Q: What does r²SCAN+rVV10 give for C$_8$H$_5$BrN$_2$S (P$\bar{1}$, No. 2)?
A: The C–H nearest-neighbor distance is 1.08 Å, the C–N nearest-neighbor distance is 1.31 Å, the nearest-neighbour C–C distance is 1.37 Å, the C–S nearest-neighbor distance is 1.71 Å and the C–Br nearest-neighbor distance is 1.87 Å.

Task: estimate the r2SCAN meta-GGA result for AmPN$_3$ (C222$_1$, No. 20).
Answer: P–N nearest-neighbor distance 1.61 Å and Am–N nearest-neighbor distance 2.19 Å

Task: estimate the r²SCAN+rVV10 result for Sr2CaSnSe4 (P2/m).
Answer: Ca–Se nearest-neighbor distance 3.00 Å, Sn–Se nearest-neighbor distance 3.03 Å and Sr–Se nearest-neighbor distance 3.08 Å

Task: estimate the r2SCAN meta-GGA result for Cd$_2$KF$_6$ (P$\bar{3}$1m, No. 162).
Answer: Cd–F nearest-neighbor distance 2.18 Å and K–F nearest-neighbor distance 2.68 Å

Q: What does r2SCAN meta-GGA give for Ca4Zn (P-421c)?
A: The Ca–Zn nearest-neighbor distance is 3.14 Å.

Task: estimate the r²SCAN+rVV10 result for UCaSr$_2$P$_4$ (P2/m, No. 10).
Answer: U–P nearest-neighbor distance 2.62 Å, Ca–P nearest-neighbor distance 2.89 Å and Sr–P nearest-neighbor distance 2.99 Å

Q: What does r²SCAN+U+rVV10 give for IrCu$_5$Cl$_{12}$ (C2/m, No. 12)?
A: The Cu–Cl nearest-neighbor distance is 2.30 Å and the Ir–Cl nearest-neighbor distance is 2.34 Å.

Task: estimate the r2SCAN meta-GGA result for PbK$_2$Te$_3$O$_{12}$ (R$\bar{3}$m, No. 166).
Answer: Te–O nearest-neighbor distance 1.88 Å, Pb–O nearest-neighbor distance 2.16 Å and K–O nearest-neighbor distance 2.98 Å